Simulation summary

Formula	Space group	System	Theory	Remark	Result
amorphous InGaZnO$_{4}$ surface carrying 6.9 × 10¹⁴ OH/cm²	-	band of the Si-C stretch of CH3 bonded to Si (mixed with the rock of CH3 bonded to Si; 2 modes per cell) at the reacting site after the step O-H* + O-SiMe2(NMe2)* → (O)2SiMe2* + HNMe2 (earlier: SiMe2(NMe2)2 binds at O-H and loses NMe2 as HNMe2), simulation cell of 1.2 nm²	rev-vdW-DF2	such values missed their lab check in r2SCAN+rVV10; one small patch, and a learned potential made the glass; the product may have lower forms	intensity-weighted centroid of the harmonic frequencies 648 cm-1
otherwise passivated Si(001)-(2×1):Cl surface	-	reaction GeH3SiH3(g) → GeH2SiH3* + H* (dissociative adsorption) at the two atoms of one dimer (bare Si and bare Si), simulation cell of area 2.36 nm²	r²SCAN+rVV10	-	Ge–Si interatomic distance for the new bond in the product structure 2.40 angstrom; H–Si interatomic distance for the new bond in the product structure 1.49 angstrom
cristobalite-like GeSe$_{2}$	I-42d	point defect $\mathrm{Mo_{i}}$	r²SCAN+rVV10	-	closest molybdenum–selenium distance, charge state +3 2.58 angstrom; closest molybdenum–selenium distance, charge state +2 2.58 angstrom; closest molybdenum–selenium distance, charge state +1 2.49 angstrom; closest molybdenum–selenium distance, charge state 0 2.49 angstrom
reaction Ti(cyclo[CCHCHCHCH])* → Ti* + cyclo[CCHCHCHCH]* on Al-terminated γ-TiAl(110) precovered with 15.3 Al per nm²	-	A = 1.37 nm²	r²SCAN+rVV10//rev-vdW-DF2	the same calculation in rev-vdW-DF2 missed its lab check on clean surfaces' barriers; the barrier may be far too high, as the path may not begin at the reactant's lowest pose; the energy of spin polarization is rev-vdW-DF2's; only an estimate, as no saddle converged; the slab's lower magnetic state isn't used	change in transition-state energy from the clean surface, with both energies relative to the gas -0.86 eV
Ge/Ce co-substituted Pca2₁ ZrO$_{2}$ (Ge on 3.12% of cation sites, Ce on 3.12% of cation sites)	-	σ = 0, Zr$_{30}$GeCeO$_{64}$ SQS (one configuration), homogeneous P reversal through Pbcm, O anions traversing the metal planes	LDA	not checked against measurements	ferroelectric switching barrier 131.3 meV per formula unit; E$_{reversed}$ − E$_{initial}$ (dopants fixed in place) 2.2 meV per formula unit; half of the polarisation reversal 2P_s along the c-axis 71.4 μC/cm²
the reaction H2* → 2 H* on Ir(211) precovered with 2.2 (EtCp) per nm²	-	1.82 nm² cell	optB88-vdW//rev-vdW-DF2	not checked against measurements	energy of reaction with all species adsorbed separately -1.11 eV
single O atom on free-standing 1L h-BN with a four-atom vacancy of one B plus its three first neighbours	-	-	HSE06-D3(BJ) on r²SCAN+rVV10 geometries	barely checked against measurements	E$_{ads}$ at the preferred site (vs. isolated atom, > 0 if bound) 9.28 eV; formation energy at the deepest site with ½ O$_{2}$ as reference -6.60 eV; change in adsorption energy from the pristine sheet to the deepest site, negative if more strongly bound -7.88 eV
non-crystalline Nb$_{2}$O$_{5}$	-	reaction Nb-O + NH3 → Nb-NH2 + H-O of one molecule with one Nb-O bond, single typical site: bond length 2.05 Å, Nb under attack with 7 O neighbors, departing O with 2 Nb neighbors and a bond angle of 110°	r²SCAN+rVV10	not checked against measurements; a learned potential made the glass; other bonds change too; the search is unsure in glasses with a metal	pre-reaction complex (PRC) formation energy from the free gas molecule and the empty glass host -0.72 eV